Simulation summary

* TiMoGeSi3 (space group C2), -1.5% biaxial strain in the (001) plane: RPBE volume 14.3 Å³ per atom